Formula  Space group  Method  Remark  Result
Cu2HgGeTe2SSe  Cm  r²SCAN  -  density 6.357 g/cm³; mean distance to the nearest neighbour 2.430 Å; lattice constant a 8.379 Å; lattice constant b 8.432 Å; lattice constant c 7.031 Å; β of the conventional cell 126.3 °
Rb2ThCl4IBr  Cm  HSE  -  density 3.585 g/cm³; mean distance to the nearest neighbour 2.914 Å; lattice constant a 14.44 Å; lattice constant b 7.583 Å; lattice constant c 6.406 Å; β of the conventional cell 96.92 °
Hf2ZrMoSe8  C2/m  r2SCAN+rVV10  not the ground state  density 6.674 g/cm³; mean distance to the nearest neighbour 2.631 Å; lattice constant a 12.37 Å; lattice constant b 7.377 Å; lattice constant c 8.905 Å; β of the conventional cell 133.9 °
Pb5SSe2Te2  R3m  r²SCAN  -  density 7.954 g/cm³; mean distance to the nearest neighbour 3.111 Å; lattice constant a 4.440 Å; lattice constant c 54.34 Å; mean distance from the Pb site to its first shell of neighbours 3.144 Å